Simulation summary

Crystal & Space group & System & Theory & Remark & Smallest-magnitude principal value of the ¹⁷O hyperfine tensor [MHz] & Oxygen-17 hyperfine interaction tensor eigenvalue with the middle absolute value [MHz] & ¹⁷O principal hyperfine coupling constant (largest in magnitude) [MHz] & Core spin-polarisation contribution to A_iso(¹⁷O) [MHz] \\
\hline
monoclinic gallia & - & beryllium at the gallium position next to sulfur at the oxygen position, charge 0, spin 1/2, on the Ga site with 4 O at a mean 1.84 Å and the O site with 3 Ga at a mean 1.91 Å, about Cs symmetry, nucleus: O with 3 Ga at 1.84 to 1.95 Å, 2.89 Å from the atom with the most spin, mean of 2 alike & DFT-HSE06 & this charge is never the stable one & -7.10 & -7.50 & -27.9 & 5.43 \\
rutile stannic oxide & P42/mnm & vanadium at the tin position, charge 0, spin 1/2, about D2h symmetry, nucleus: O with 3 Sn at 2.05 to 2.07 Å, 3.8 Å from the atom with the most spin, mean of 4 alike & DFT-HSE06 & - & -2.18 & -2.42 & -3.84 & 0.29 \\
baddeleyite-type hafnium dioxide & - & silicon at the hafnium position next to a copper interstitial, charge 0, spin 1/2, about C1 symmetry, nucleus: O with 3 Hf at 2.04 to 2.21 Å and 1 Cu at 2.22 Å, 2.22 Å from the atom with the most spin & DFT-HSE06 & - & -24.5 & -24.6 & -37.2 & 2.87 \\
MgO (magnesia) & Fm-3m & gallium at the magnesium position next to nitrogen at the oxygen position, charge +1, spin 1/2, about C2v symmetry, nucleus: O with 1 Ga at 2.06 Å and 5 Mg at 2.11 to 2.18 Å, 2.88 Å from the atom with the most spin, mean of 4 alike & DFT-HSE06 & - & 1.74 & 1.83 & -4.56 & 1.41 \\
α-aluminium oxide & R-3c & gallium at the aluminum position next to nitrogen at the oxygen position, charge +2, spin 1/2, about C1 symmetry, nucleus: O with 4 Al at 1.84 to 2.01 Å, 2.41 Å from the atom with the most spin & DFT-HSE06 & - & -0.71 & -0.78 & -41.8 & 11.0 \\
ZrSiO4 (zirconium orthosilicate) & I41/amd & lanthanum at the zirconium position next to a vacancy on the oxygen sublattice, charge -2, spin 1/2, about Cs symmetry, nucleus: O with 1 Si at 1.61 Å, 1 Zr at 2.08 Å and 1 La at 2.60 Å, 4.67 Å from the atom with the most spin & DFT-HSE06 & - & -5.67 & -5.74 & -7.53 & 0.28 \\
monoclinic zirconium oxide & P21/c & chlorine at the oxygen position next to lanthanum at the zirconium position, charge +1, spin 1/2, on the O site with 3 Zr at a mean 2.09 Å, about C1 symmetry, nucleus: O with 3 Zr at 2.03 to 2.18 Å, 2.65 Å from the atom with the most spin & DFT-HSE06 & this charge is never the stable one & -0.41 & -0.66 & -23.3 & 6.28 \\
hexagonal La2O3 & P-3m1 & Hf on La's site next to interstitial H, charge -1, spin 1/2, about Cs symmetry, nucleus: O with 4 La at 2.32 to 2.41 Å, 2.41 Å from the atom with the most spin, mean of 2 alike & DFT-HSE06 & a lower, rearranged state exists; the cell is far too small for this state & 1.47 & 1.62 & -11.3 & 3.08 \\
rutile germanium oxide & P42/mnm & silicon at the germanium position next to a vacancy on the germanium sublattice, charge -2, spin 1, about C1 symmetry, nucleus: O with 2 Ge at 1.90 to 1.91 Å, with the most spin & DFT-HSE06 & - & 37.2 & 39.2 & -161 & 56.5 \\
α-quartz SiO2 & P3221 & C on Si's site next to interstitial Na, charge 0, spin 1/2, about C1 symmetry, nucleus: O with 1 C at 1.38 Å, 1 Si at 1.65 Å and 1 Na at 2.28 Å, 1.38 Å from the atom with the most spin & DFT-HSE06 & - & 2.84 & 3.29 & -42.4 & 10.7 \\
tetragonal SrTiO3 & I4/mcm & W on Ti's site, charge +1, spin 1/2, about C1 symmetry, nucleus: O with 1 W at 1.94 Å, 1 Ti at 2.03 Å and 2 Sr at 2.73 to 2.77 Å, 1.94 Å from the atom with the most spin & DFT-HSE06 & some of the distortion may be the host's own & 5.75 & 6.73 & -8.47 & 2.62 \\
C-type yttrium(III) oxide & - & copper at the yttrium position, charge +1, spin 1/2, on the Y site with 6 O at a mean 2.28 Å, about C1 symmetry, nucleus: O with 3 Y at 2.27 to 2.37 Å, with the most spin & DFT-HSE06 & - & 79.9 & 81.4 & -292 & 106 \\